Calculated properties

Formula  Space group  Case  Method  Remark  Result
Pca2₁ ZrO₂ with Y on 6.25% and Nb on 6.25% of the cation sites  -  fully relaxed Zr₂₈Y₂Nb₂O₆₄ supercell, one special quasi-random structure  HSE06  not checked against measurements  calculated band gap (counting any defect levels) 4.79 eV
OH-terminated SiO₂(101) (α-cristobalite, single silanols, 4.9 OH nm⁻²)  -  etch step (*O)2HfF2 + H2O(g) → (*O)HfF2(OH) + *OH (H2O breaking the Hf-O back bond; once the site has reacted with 1 HF; Hf in place of the reacting Si atom; the site also has a dative bond to *OH), cell area 1.63 nm²  RPBE//r2SCAN+rVV10  not checked against measurements  adsorption energy before reaction (negative if bound) -0.44 eV; reaction energy (from the separated reactants to the product) 0.41 eV
pseudomorphic W on Os(0001)  -  3 monolayers  r2SCAN+rVV10  -  work function 5.43 eV; shortest distance from the first layer to substrate Os 2.73 Å; Bader charge per atom of the first layer 0.31 e; magnitude of the top layer's Hirshfeld spin moment per atom 0.00 μB; top layer's d-band centre relative to the Fermi level 0.13 eV
a-SiC:H (42 at.% H, Si₄₀C₄₄H₆₀)  -  one N2 molecule, site of lowest insertion energy in one supercell, nearest atom of the unperturbed glass 2.46 Å from its center, tightest contact N–H 2.40 Å, thermal motion neglected  r2SCAN+rVV10  the glass is a bond-switching model  harmonic wavenumber of the guest with the glass held still (highest mode) 2480 cm-1; harmonic wavenumber of the guest with the glass held still (2nd highest mode) 150 cm-1; harmonic wavenumber of the guest with the glass held still (3rd highest mode) 120 cm-1; harmonic wavenumber of the guest with the glass held still (4th highest mode) 100 cm-1; harmonic wavenumber of the guest with the glass held still (5th highest mode) 80 cm-1; harmonic wavenumber of the guest with the glass held still (6th highest mode) 50 cm-1
orthorhombic titanium disilicide (TiSi₂)  Fddd  Al replacing Si at a stacking fault with (001) fault plane, displacement vector 1/4[110], lattice parameters b < a < c  RPBE on r2SCAN geometries  not checked against measurements  segregation energy (on the site nearest the fault plane, negative if bound) -0.007 eV; segregation energy (on the lowest site near the fault, negative if bound) -0.024 eV
single Cu atom on freestanding pristine monolayer 1T-PtSe₂  -  -  rev-vdW-DF2 on r2SCAN+rVV10 geometries  not checked against measurements  barrier to pass through the sheet from where it lands 1.26 eV; barrier to pass through the sheet from its deepest site 1.28 eV
wurtzite Al₀.₆₇Sc₀.₃₃N with Be on 8.33% of the cation sites and O on 8.33% of the anion sites  -  zero stress, single Al₂₈Sc₁₆Be₄N₄₄O₄ SQS, lowest-energy unconstrained switching path found, 48 f.u. reversed  r2SCAN+rVV10  not checked against measurements  switching barrier 48.9 meV per formula unit
gaseous InHMeCl  -  name: chlorohydrido(methyl)indium  ωB97M-V without VV10//ωB97X-D3(BJ)  not checked against measurements  mean static electronic polarizability 9.61 Å³
MoO(OH)I₂* + H* → MoOI₂* + H₂O* on Mo(111)  -  -  harmonic transition-state theory on r2SCAN+rVV10//rev-vdW-DF2  the same calculation in rev-vdW-DF2 missed its lab check on barriers; a bond is so stretched that an adsorbate may be little more than its pieces; the barrier may be far too high, as the path may not begin at the reactant's lowest pose; probably too high; only an estimate, as no saddle converged  log10 of the backward rate constant in s⁻¹ (300 °C, per site at unit coverages) 2.1
gaseous Si(SiH3)Cl2  -  name: dichloro(silyl)silicon  r2SCAN-D4//ωB97X-D3(BJ)  -  adiabatic ionization energy 7.39 eV
Al  Fm-3m  free-standing 1.15 nm thick (111) film, 5 atomic layers, with 7.3 F atoms/nm² adsorbed in an ordered layer on the top face  r²SCAN  -  height of F above the film's highest atom 1.25 Å; shortest distance from adsorbed F to Al 1.88 Å
thermal ALD of Ni2Si on Ni-terminated δ-Ni2Si(100) (axes b < a < c) from Ni(tmeda)Cl2, then SiCl4, then H2  -  doses: 10 Pa for 2 s then 100 Pa for 10 s then 100 Pa for 10 s, with 5 s purges, tmeda: tetramethylethylenediamine  a mean-field microkinetic model on optB88-vdW//rev-vdW-DF2 (worse than guessing on published processes)  this model missed its lab check; growth from the precursor alone may be false; the model has no sink for the precursor's carbon, so any that stays limits growth; self-limited growth, off the film's composition  net Ni growth per cycle (300 °C) 3.3 atoms/nm²; net Si growth per cycle (300 °C) 0.061 atoms/nm²; net Ni growth per cycle (400 °C) 3.4 atoms/nm²; net Si growth per cycle (400 °C) 0.065 atoms/nm²
amorphous SiBCN with 8% H (modelled as Si28B24N54C8H10)  -  one H2O molecule, at one cell's lowest site, centred 1.9 Å from the nearest atom of the undisturbed glass, closest contact O to B 1.61 Å  r2SCAN+rVV10  not checked against measurements; the glass is a bond-switching model; for the intact gas, which may also react with the glass  solution energy (from the free gas, negative if bound) -1.10 eV; zero-point correction to the solution energy 0.14 eV
gas-phase ion-pair formation e⁻ + Cu(NEt2) → Cu⁻ + NEt2⁺ (rearranged) + e⁻  -  -  B2GP-PLYP-D3(BJ)//ωB97X-D3(BJ)  not checked against measurements  thermochemical threshold energy at 0 K 6.03 eV
gaseous MoOF4  -  name: tetrafluorooxomolybdenum  binary-encounter-Bethe (BEB) theory on Hartree-Fock orbitals with an ωB97M-V threshold  not checked against measurements; Hartree-Fock's electronic state may differ from DFT's  peak total electron-impact ionization cross section 8.06 Å²; electron energy at the peak of the ionization cross section 123 eV
gaseous Hf(MeCp)(OMe)3  -  -  PBE0-D3(BJ)  -  dipole moment 1.28 D; HOMO energy -6.66 eV; calculated HOMO-LUMO gap 6.44 eV; zero-point energy 619.2 kJ/mol; standard entropy at 298 K 580 J/(mol K); harmonic wavenumber of the strongest infrared band 1221 cm-1